First-principles data

Q: What does r2SCAN+rVV10 give for the (110) AgScTiS4 surface (#74) (terminated at a different atomic plane)?
A: The surface energy per unit area is 0.70 J/m^2.

Task: estimate the r2SCAN+rVV10 result for the (110) CsBaInSe3 surface (#63).
Answer: surface energy per unit area 0.39 J/m^2

Q: What does r2SCAN+rVV10 give for the (110) surface of antiperovskite Rb3AuO (Pm-3m)?
A: The surface energy per unit area is 0.30 J/m^2.

Q: What does DFT-r2SCAN give for the (110) BaHo2PdO5 surface (#127)?
A: The surface energy per unit area is 1.53 J/m^2.

Q: What does r2SCAN+rVV10 give for the (001) arsenopyrite-type FeSbS surface (without spin polarization)?
A: The surface energy per unit area is 1.36 J/m^2.

Q: What does r2SCAN+rVV10 give for the (105) CsPt2P2 surface (#139) (remark: perhaps lowered by a distortion)?
A: The surface energy per unit area is 0.50 J/m^2.

Task: estimate the r2SCAN+rVV10 result for the (201) RaAuAs surface (#63).
Answer: surface energy per unit area 0.69 J/m^2

Task: estimate the DFT-r2SCAN result for the (101) SrNiSi surface (#62) (without spin polarization).
Answer: surface energy per unit area 0.80 J/m^2

Task: estimate the r2SCAN+rVV10 result for the (10-10) face of germanium(II) telluride (GeTe) (#186).
Answer: surface energy per unit area 0.34 J/m^2

Q: What does DFT-r2SCAN give for the (0001) LiY2Rh3 surface (#166) (remark: perhaps lowered by a distortion)?
A: The surface energy per unit area is 1.49 J/m^2.

Q: What does DFT-r2SCAN give for the (111) Heusler LuCu2In surface (#225)?
A: The surface energy per unit area is 1.46 J/m^2.

Q: What does DFT-r2SCAN give for the (010) surface of TiAsTe (Immm)?
A: The surface energy per unit area is 0.49 J/m^2.

Task: estimate the DFT-r2SCAN result for the (001) La2RhSi surface (#38).
Answer: surface energy per unit area 0.68 J/m^2

Q: What does DFT-PBE give for the (310) B2 RhBe surface?
A: The surface energy per unit area is 2.38 J/m^2.

Task: estimate the DFT-r2SCAN result for the (11-20) surface of HfZr2 (P-6m2).
Answer: surface energy per unit area 1.88 J/m^2

Q: What does r2SCAN+rVV10 give for the (131) Cs2YbI2Br2 surface (#65)?
A: The surface energy per unit area is 0.31 J/m^2.